First-principles data

Task: estimate the r2SCAN with HSE06 band edges result for O-site Cl (Cl$_{O}$) in cubic BaLa$_{2}$O$_{4}$ [Fd$\bar{3}$m] (in the growth that favours it most) (remark: further charges may be stable).
Answer: defect formation energy at the valence band maximum (q = +1) -2.68 eV